Calculated properties

An In dopant on a Ta site (In_Ta) (11-fold site) in pentatantalum trisilicide (Fmmm, no. 69) (1 out of 20) was studied in HSE06, where its ΔE_sub equals 3.22 eV.
Within HSE06, a W dopant on a Mo site (W_Mo) (next to 4 Nb and 4 Ta) in ordered Ta0.25Nb0.75Mo (Pmmm, no. 47) (1 out of 16) (remark: doubtful: it includes the strain energy of another functional's geometry) is found to have a ΔE_sub of 0.22 eV.
Pt substituting for Pd in La2Pd2In (P4/mbm) (1 in 12) was studied in r²SCAN-L (remark: doubtful: it includes the strain energy of another functional's geometry), where its ΔE_sub equals -0.74 eV.
Within HSE06, a Lu dopant on a U site (Lu_U) in C15 uranium dialuminide (1 out of 8) (remark: doubtful: it includes the strain energy of another functional's geometry) is found to have a ΔE_sub of -1.98 eV.
A Ca dopant on a Sr site (Ca_Sr) (8-fold site) in O7 Sn2 Sr3 (Cmcm, no. 63) (1 out of 6) was studied in HSE06 (remark: doubtful: it includes the strain energy of another functional's geometry), where its ΔE_sub equals 0.04 eV.
P substituting for S (site 4 of 10) in Hf2Zr2NbS10 (P3m1) (1 in 30) was studied in r²SCAN+D3(BJ), where its ΔE_sub equals 2.99 eV.
Within r²SCAN, an Ir dopant on a Nb site (Ir_Nb) in fergusonite lanthanum orthoniobate (C2/c, no. 15) (1 out of 4) is found to have a ΔE_sub of 9.10 eV.
Sn substituting for Al (9-fold site) in La3NiAl5 (P31m) (1 in 15) was studied in HSE06 (remark: doubtful: it includes the strain energy of another functional's geometry), where its ΔE_sub equals -0.69 eV.
Within r²SCAN+SOC, a Ga dopant on an Al site (Ga_Al) (site 3 of 4) in Al9 Co1 Mo1 Nb1 (P312, no. 149) (1 out of 27) is found to have a ΔE_sub of 0.40 eV.
Er substituting for Mo in scheelite-type BaMoO4 (I41/a) (1 in 4) was studied in PBEsol, where its ΔE_sub equals 4.52 eV.
Within MS-B86bl, a Bi dopant on a Ta site (Bi_Ta) (site 2 of 2) in Mo1 N4 Ta2 W1 (P2/m, no. 10) (1 out of 8) (remark: doubtful: it includes the strain energy of another functional's geometry) is found to have a ΔE_sub of 6.97 eV.
Within PBEsol, a Ga dopant on a Zn site (Ga_Zn) in Ge2 La1 Pd1 Zn1 (I-4m2, no. 119) (1 out of 5) is found to have a ΔE_sub of 0.13 eV.
Within r²SCAN+SOC, a Sn dopant on a Cd site (Sn_Cd) (6-fold site) in Au3 Cd5 (C2/c, no. 15) (1 out of 20) (remark: doubtful: it includes the strain energy of another functional's geometry) is found to have a ΔE_sub of 0.67 eV.
An In dopant on a Zr site (In_Zr) (next to 1 S and 5 Se) in Hf2 S3 Se5 Zr2 (Pm, no. 6) (1 out of 4) was studied in r²SCAN+D3(BJ)-ATM, where its ΔE_sub equals 4.26 eV.
Within r²SCAN, an Al dopant on a Co site (Al_Co) (6-fold site) in Co7 Ge6 Ti4 (Im-3m, no. 229) (1 out of 14) is found to have a ΔE_sub of 2.57 eV.
Within HSE06, a Ge dopant on a B site (Ge_B) in B2 In1 O6 Sr1 (R-3, no. 148) (1 out of 8) (remark: doubtful: it includes the strain energy of another functional's geometry) is found to have a ΔE_sub of 0.64 eV.
A Ge dopant on an Al site (Ge_Al) (site 2 of 3) in Al3 As1 In1 P3 (P1, no. 1) (1 out of 12) was studied in LDA (remark: doubtful: it includes the strain energy of another functional's geometry), where its ΔE_sub equals 2.00 eV.
Within PET-OMat-S (machine-learned potential), a Mo dopant on a Ta site (Mo_Ta) (site 2 of 3) in Nb1 Ta2 W3 (C2/m, no. 12) (1 out of 12) is found to have a ΔE_sub of -0.03 eV.
Within PBEsol, a Sn dopant on a Cu site (Sn_Cu) in chalcopyrite-type CuPN2 (1 out of 8) is found to have a ΔE_sub of 4.54 eV.
Within r²SCAN+D3(BJ), a Ba dopant on a Cs site (Ba_Cs) in Br2 Cl4 Cs2 V1 (I4/mmm, no. 139) (1 out of 8) (remark: doubtful: the reference from which the result counts may be unsound) is found to have a ΔE_sub of -3.64 eV.
Within r²SCAN, a Pb dopant on an In site (Pb_In) (site 1 of 2) in Al5 As7 In2 (R3m, no. 160) (1 out of 6) is found to have a ΔE_sub of 1.68 eV.
Pb substituting for Al (next to 1 Au and 3 Ge) in CaAuAl4Ge2 (R-3m) (1 in 16) was studied in MS0 (remark: doubtful: it includes the strain energy of another functional's geometry), where its ΔE_sub equals 1.16 eV.
A Ru dopant on a Rh site (Ru_Rh) in Rh3 W1 (P63/mmc, no. 194) (1 out of 18) was studied in PET-OMat-S (machine-learned potential), where its ΔE_sub equals 0.19 eV.
Within r²SCAN+rVV10, a Ca dopant on a Na site (Ca_Na) (site 2 of 2) in Cl1 F6 Na3 Sn2 (R-3c, no. 167) (1 out of 6) (remark: doubtful: it includes the strain energy of another functional's geometry) is found to have a ΔE_sub of -1.24 eV.